Computed values

| formula | space group | case | method | remark | result |
|---|---|---|---|---|---|
| monoclinic HfO2 | P21/c | W interstitial, in its lowest form at each charge | HSE06 | the supercell may bias an open shell's anisotropy; not checked against measurements | lowest principal value of the elastic dipole (positive if it expands the crystal) (charge +1, Fermi level at the valence band top) 13.5 eV; middle principal value of the elastic dipole (positive if it expands the crystal) (charge +1, Fermi level at the valence band top) 17.0 eV; highest principal value of the elastic dipole (positive if it expands the crystal) (charge +1, Fermi level at the valence band top) 26.9 eV |
| OH-terminated α-cristobalite SiO2(101) bearing 4.9 single Si–OH groups per square nanometer | - | C atom (in C10H10LaO3; bonded to H and 2 C; C-C 1.38 to 1.42 Å) of the adsorbed product of the step O-La(C5H5)2* + O3 → O-La(C5H5)(C5H5O3)* (earlier: LaCp3 binds at O-H and loses Cp as CpH), coverage 0.61 per nm² | HSE06 ΔSCF on r2SCAN+rVV10 geometries | not checked against measurements; the product may have lower forms; less sure, as electrons probably drifted into a level that the hole pulls down | core-level C 1s binding-energy shift (relative to C bonded to H, 2 C and La in gaseous LaCp3) 0.40 eV |